We ran DFT (r2SCAN) on hexagonal Ti2PtP2 in P6_3/mmc and found that its interband ε2 (3 eV) is 10 and its interband ε2 (5 eV) is 8.8. We ran DFT (r2SCAN) on Zr2CuGa3 in Fmmm and found that its interband ε2 (0.5 eV) is 28, its interband ε2 (0.75 eV) is 27, its interband ε2 (1 eV) is 27, its interband ε2 (1.25 eV) is 25, its interband ε2 (1.5 eV) is 23 and its interband ε2 (2 eV) is 18. When YRuIn2 in Cmcm is calculated with DFT (r2SCAN), the interband ε2 (0.5 eV) is 53, the interband ε2 (0.75 eV) is 40, the interband ε2 (1 eV) is 25, the interband ε2 (1.25 eV) is 20, the interband ε2 (1.5 eV) is 17 and the interband ε2 (2 eV) is 19. When rhombohedral Ca5Al9 in R-3m is calculated with DFT (r2SCAN), the interband ε2 (3 eV) is 14 and the interband ε2 (5 eV) is 4.9. When monoclinic Y3Ni2Cu4 in C2/m is calculated with DFT (r2SCAN), the interband ε2 (0.5 eV) is 56, the interband ε2 (0.75 eV) is 56, the interband ε2 (1 eV) is 39, the interband ε2 (1.25 eV) is 23, the interband ε2 (1.5 eV) is 22 and the interband ε2 (2 eV) is 16. When tetragonal Ti4Ir5Ga in P4/mmm is calculated with DFT (r2SCAN), the interband ε2 (0.5 eV) is 40, the interband ε2 (0.75 eV) is 21, the interband ε2 (1 eV) is 11, the interband ε2 (1.25 eV) is 16, the interband ε2 (1.5 eV) is 21 and the interband ε2 (2 eV) is 26. We ran DFT (r2SCAN) on tetragonal Sc2Mg2AuHgZn2 in P-4m2 and found that its interband ε2 (3 eV) is 20 and its interband ε2 (5 eV) is 6.3. We ran DFT (r2SCAN) on orthorhombic DyRhZn in Pnma and found that its interband ε2 (3 eV) is 16 and its interband ε2 (5 eV) is 5.9. We ran DFT (r2SCAN) on monoclinic Pt8Zn2Ga in C2/m and found that its interband ε2 (3 eV) is 13 and its interband ε2 (5 eV) is 6.0. When orthorhombic Sc4CSe2 in Cmmm is calculated with DFT (r2SCAN), the interband ε2 (0.5 eV) is 26, the interband ε2 (0.75 eV) is 20, the interband ε2 (1 eV) is 16, the interband ε2 (1.25 eV) is 12, the interband ε2 (1.5 eV) is 9.0 and the interband ε2 (2 eV) is 7.1. When orthorhombic LaHfCu10 in Pmmm is calculated with DFT (r2SCAN), the interband ε2 (3 eV) is 11 and the interband ε2 (5 eV) is 7.0. We ran DFT (r2SCAN) on Y4N3S in R-3m and found that its interband ε2 (3 eV) is 1.2 and its interband ε2 (5 eV) is 5.0. When Mg3Ag3Al2 in Immm is calculated with DFT (r2SCAN), the interband ε2 (0.5 eV) is 104, the interband ε2 (0.75 eV) is 65, the interband ε2 (1 eV) is 46, the interband ε2 (1.25 eV) is 40, the interband ε2 (1.5 eV) is 37 and the interband ε2 (2 eV) is 19. When orthorhombic SrPdZn2Al in Imm2 is calculated with DFT (r2SCAN), the interband ε2 (3 eV) is 4.3 and the interband ε2 (5 eV) is 4.0. We ran DFT (r2SCAN) on orthorhombic Hf6NbAl5 in Cmmm and found that its interband ε2 (3 eV) is 16 and its interband ε2 (5 eV) is 9.2. When orthorhombic Au5Ga in Cmmm is calculated with DFT (r2SCAN), the interband ε2 (0.5 eV) is 81, the interband ε2 (0.75 eV) is 56, the interband ε2 (1 eV) is 42, the interband ε2 (1.25 eV) is 27, the interband ε2 (1.5 eV) is 15 and the interband ε2 (2 eV) is 9.4. When Mg6Ag2Zn in Immm is calculated with DFT (r2SCAN), the interband ε2 (0.5 eV) is 141, the interband ε2 (0.75 eV) is 107, the interband ε2 (1 eV) is 72, the interband ε2 (1.25 eV) is 41, the interband ε2 (1.5 eV) is 29 and the interband ε2 (2 eV) is 16. When monoclinic Zr6C3O2 in C2/m is calculated with DFT (r2SCAN), the interband ε2 (3 eV) is 8.2 and the interband ε2 (5 eV) is 6.7. When ErCoGe2 in Cmcm is calculated with DFT (r2SCAN), the interband ε2 (0.5 eV) is 41, the interband ε2 (0.75 eV) is 28, the interband ε2 (1 eV) is 20, the interband ε2 (1.25 eV) is 16, the interband ε2 (1.5 eV) is 16 and the interband ε2 (2 eV) is 11. When rhombohedral Ca2Pt3In in R-3m is calculated with DFT (r2SCAN), the interband ε2 (0.5 eV) is 92, the interband ε2 (0.75 eV) is 72, the interband ε2 (1 eV) is 37, the interband ε2 (1.25 eV) is 31, the interband ε2 (1.5 eV) is 24 and the interband ε2 (2 eV) is 15. When MgGaAl in F-43m is calculated with DFT (r2SCAN), the interband ε2 (0.5 eV) is 20, the interband ε2 (0.75 eV) is 7.4, the interband ε2 (1 eV) is 1.3, the interband ε2 (1.25 eV) is 0.38, the interband ε2 (1.5 eV) is 1.9 and the interband ε2 (2 eV) is 27. When hexagonal Ni3Pd3Ge2Si in P-62m is calculated with DFT (r2SCAN), the interband ε2 (0.5 eV) is 41, the interband ε2 (0.75 eV) is 25, the interband ε2 (1 eV) is 26, the interband ε2 (1.25 eV) is 34, the interband ε2 (1.5 eV) is 34 and the interband ε2 (2 eV) is 19. We ran DFT (r2SCAN) on orthorhombic Y3Ir2Si2 in Cmcm and found that its interband ε2 (3 eV) is 12 and its interband ε2 (5 eV) is 8.1. When Cu4Te2SeS in I-42m is calculated with DFT (r2SCAN), the interband ε2 (3 eV) is 1.6 and the interband ε2 (5 eV) is 6.4.